At the r²SCAN+rVV10 level, monoclinic Ca[B(OH)4]2·2H2O [P2/c, No. 13] shows a n(H 1s) per atom summed over filled states of 0.4, a normalized first moment of the occupied H 1s projected density of states about the VBM of -6.00 eV, a n(B 2p) per atom summed over filled states of 1.1, a normalized first moment of the occupied B 2p projected density of states about the VBM of -5.08 eV, a n(O 2p) per atom summed over filled states of 5.0 and a normalized first moment of the occupied O 2p projected density of states about the VBM of -2.75 eV.

At the DFT-r2SCAN level, rhombohedral ZnPd4CaSb2 [R-3m, No. 166] shows an intraband plasma frequency of 4.49 eV, a root mean square (RMS) electron velocity on the Fermi surface of 5.96 ×10⁵ m/s, a ρ0λ product of 15.8 ×10⁻¹⁶ Ω m², a minimum plasma frequency of 1.99 eV, a maximum plasma frequency of 5.32 eV and a ρλ product along the best axis of 11.9 ×10⁻¹⁶ Ω m².

According to DFT-r2SCAN, PbFCl-type NdSF has a bulk modulus B of 107 GPa.

At the r²SCAN shifted to the HSE06 gap level, tetragonal HgCu2SiSe4 [I-42m, No. 121] shows a static index of refraction (electronic only) of 3.07, a high-frequency relative permittivity of 9.45, a refractive index at a wavelength of 589 nm of 3.29, an optical anisotropy Δn in the long-wavelength limit of 0.048, a birefringence (λ = 589 nm) of 0.063 and a direct absorption edge (α = 1 μm⁻¹) of 0.95 eV.

According to DFT-r2SCAN, rhombohedral ZnIrNiBa [R3m, No. 160] has an ε2^inter(0.5 eV) of 25, an ε2^inter(0.75 eV) of 57, an ε2^inter(1 eV) of 30, an ε2^inter(1.25 eV) of 20, an ε2^inter(1.5 eV) of 15 and an ε2^inter(2 eV) of 13.

At the r²SCAN+rVV10 level, orthorhombic Au2Cs8S3 [Cmmm, No. 65] shows an enthalpy of formation of -0.90 eV atom⁻¹.

According to r²SCAN+rVV10, monoclinic YO2H2Br [P2_1/m, No. 11] has a hole effective mass at 3 degrees from the crystallographic a direction of 0.66 m_e, a hole mass along the b-axis of 3.3 m_e and an effective hole mass along a direction tilted 3° from the normal to the a–b plane of 8.7 m_e.

At the r²SCAN+rVV10 level, Tl3LaNp2Te6 [C2/m] shows an atomic volume of 36.2 Å3/atom.